First-principles data

r²SCAN+rVV10 on rescaled rev-vdW-DF2 geometries predicts that B-doped Ir(100) (one substitutional B in the topmost layer) (optimized geometry has B off its nominal site) (remark: the same calculation in rev-vdW-DF2 missed its lab check on pure metals; the real surface reconstructs, unlike this one) has a substitution energy E$_{sub}$ with BH$_{3}$ gas minus 3/2 H$_{2}$ as the B reservoir and solid Ir as the Ir reservoir of -1.42 eV and an E$_{seg}$ (vs. equivalent site 3.8 Å deep, negative when this site is preferred) of -2.07 eV. HSE06 on r²SCAN geometries gives an O atom (bonded to 1 In, 1 Ga and 1 Zn; 3.12 Å from the defect) at an O vacancy holding one H (charge +1; as H on metal; the missing O was bonded to 2 In and 2 Zn; nearest metals Zn at 2.0 Å, Zn at 2.0 Å, In at 2.1 Å, Zn at 3.2 Å and Ga at 3.3 Å) in a-InGaZnO$_{4}$ model prepared by cooling at 270 K/ps (remark: such values missed their lab check; a learned potential made the glass; includes a lasting rearrangement of the glass) a NQCC C_Q for ¹⁷O of 4.91 MHz.